Compound; Symmetry; Case; Functional; Remark; Result
beta-Y2Si2O7; -; under biaxial strain of +1.5% in the (100) plane; DFT (PBEsol); -; "E_strain 3.145 meV atom⁻¹; average in-plane stress (tensile positive) 2.816 GPa"
L11 CuNi; -; under biaxial strain of -2% in the (0001) plane; EAM (force field); -; "E_strain 10.54 meV atom⁻¹; average in-plane stress (tensile positive) -7.862 GPa"
Rh-Pt compound RhPt; R-3m; under biaxial strain of -1.6% in the (0001) plane; DFT (r2SCAN); doubtful; E_strain 11.11 meV atom⁻¹
Al-Ni compound Al3Ni2; R-3m; under biaxial strain of +1% in the (11-20) plane; EAM (force field); -; "E_strain 1.106 meV atom⁻¹; average in-plane stress (tensile positive) 1.221 GPa"
spinel Sc2MgS4; -; under biaxial strain of -3% in the (001) plane; PET-OMat-S (machine-learned potential); -; "E_strain 9.595 meV atom⁻¹; average in-plane stress (tensile positive) -2.439 GPa"
RbLaAsCl; R3m; +0.5% biaxial strain in the (0001) plane; DFT (PBEsol); -; "E_strain 0.268 meV atom⁻¹; average in-plane stress (tensile positive) 0.301 GPa"
barium tin oxide (BaSnO2); P4mm; under biaxial strain of -2.25% in the (001) plane; DFT (PBE); -; "E_strain 3.600 meV atom⁻¹; average in-plane stress (tensile positive) -1.293 GPa"
molybdenum selenide (MoSe2); -; 2D form, uniaxial Δa/a0 = +1%, with a the shortest lattice vector; GFN1-xTB (tight binding); -; "E_strain 0.740 meV atom⁻¹; uniaxial stress (tension positive) 0.719 N/m"
In6SbAs2P3; P31m; +2% biaxial strain in the (0001) plane; DFT (r2SCAN); -; "E_strain 8.625 meV atom⁻¹; average in-plane stress (tensile positive) 2.382 GPa"
barium zirconium titanium oxide (Ba3ZrTi2O9); Pmm2; under biaxial strain of +1.2% in the (001) plane; DFT (PBE); -; "E_strain 3.298 meV atom⁻¹; average in-plane stress (tensile positive) 3.312 GPa"
ScBiSTe2; -; 2D form, +1% equibiaxial in-plane strain; MACE-MPA-0 (machine-learned potential); -; "E_strain 1.336 meV atom⁻¹; avg. in-plane σ2D (tension > 0) 0.709 N/m"
tetragonal WSi2; I4/mmm; -0.5% biaxial strain in the (001) plane; PET-OMat-S (machine-learned potential); -; "E_strain 1.072 meV atom⁻¹; average in-plane stress (tensile positive) -2.529 GPa"
Ni-Ag-Al compound NiAgAl2; R3m; under biaxial strain of +3% in the (0001) plane; EAM (force field); -; "E_strain 14.13 meV atom⁻¹; average in-plane stress (tensile positive) 4.462 GPa"
CdPbSSe; R3m; uniaxially strained by +1% along [0001]; revTPSS; -; "E_strain 0.393 meV atom⁻¹; uniaxial tensile stress (negative in compression) 0.524 GPa"
tantalum tungsten carbide (TaWC2); P4/mmm; +1.5% equibiaxial strain in (001), other strain components zero; DFT (PBEsol); doubtful; E_strain 13.81 meV atom⁻¹
tungsten manganese cobalt phosphide (WMn3Co4P4); Pm; +2.25% equibiaxial strain in (100), other strain components zero; DFT (PBE); doubtful; E_strain 16.22 meV atom⁻¹
Ag2ClBr; Imma; +3.6% biaxial strain in the (001) plane; GFN1-xTB (tight binding); -; "E_strain 8.056 meV atom⁻¹; average in-plane stress (tensile positive) 1.518 GPa"
ytterbium hydride (YbH2); Pnma; uniaxially strained by +2% along [100]; MACE-MPA-0 (machine-learned potential); -; "E_strain 1.137 meV atom⁻¹; uniaxial tensile stress (negative in compression) 1.597 GPa"
Pt-Cu compound PtCu3; C2/m; [100], [010] shear strain component = +6.75%; PET-MAD-S 1.6 (machine-learned potential); -; "E_strain 10.72 meV atom⁻¹; shearing stress 4.090 GPa"
MgCdZn2O4; P3m1; +0.75% biaxial strain in the (0001) plane; DFT (r2SCAN); -; "E_strain 0.744 meV atom⁻¹; average in-plane stress (tensile positive) 1.293 GPa"
aluminum tantalum oxide (AlTaO4); Cmmm; [100], [001] shear strain component = +5.4%; PET-OMAD-S (machine-learned potential); -; "E_strain 10.79 meV atom⁻¹; shearing stress 6.187 GPa"
Se; P3121; under biaxial strain of +1.5% in the (0001) plane; DFT (LDA); -; "E_strain 0.708 meV atom⁻¹; average in-plane stress (tensile positive) 0.627 GPa"
yttrium aluminum oxide (Y3AlO6); Cm; [100], [010] shear strain component = +2.25%; DFT (PBE); -; "E_strain 2.016 meV atom⁻¹; shearing stress 2.133 GPa"
cubic ZrBaO3; -; under biaxial strain of +2% in the (111) plane; rigid-ion Morse (force field); -; "E_strain 10.97 meV atom⁻¹; average in-plane stress (tensile positive) 5.824 GPa"
Na3AsSe4; P-421c; +2.25% equibiaxial strain in (001), other strain components zero; PET-OMat-S (machine-learned potential); -; "E_strain 3.435 meV atom⁻¹; average in-plane stress (tensile positive) 0.890 GPa"
W2Mo2GeSi7; P4mm; +2.4% biaxial strain in the (001) plane, other dimensions held; DFT (r2SCAN); doubtful; E_strain 24.35 meV atom⁻¹
Ag-Cu-Sn compound Ag2CuSn; Pmm2; under biaxial strain of -2% in the (001) plane; DFT (LDA); -; "E_strain 6.683 meV atom⁻¹; average in-plane stress (tensile positive) -3.005 GPa"
Ir-Co compound IrCo5; Amm2; under biaxial strain of -1% in the (100) plane; SevenNet-l3i5 (machine-learned potential); -; "E_strain 3.051 meV atom⁻¹; average in-plane stress (tensile positive) -4.310 GPa"
Ru-In compound RuIn3; P42/mnm; under biaxial strain of +2.4% in the (001) plane; MACE-MPA-0 (machine-learned potential); -; "E_strain 10.99 meV atom⁻¹; average in-plane stress (tensile positive) 3.191 GPa"
Ga6P2As3Sb; Cm; [100], [010] shear strain component = +2.25%; GFN1-xTB (tight binding); -; "E_strain 0.995 meV atom⁻¹; shearing stress 0.585 GPa"
3R-MoS2; -; [0001], [11-20] shear strain component = +0.75%; SevenNet-l3i5+D3(BJ) (machine-learned potential); -; "E_strain 0.041 meV atom⁻¹; shearing stress 0.099 GPa"
10H-SiC; P3m1; under biaxial strain of +3.6% in the (0001) plane; DFT (PBEsol); -; "E_strain 45.97 meV atom⁻¹; average in-plane stress (tensile positive) 18.45 GPa"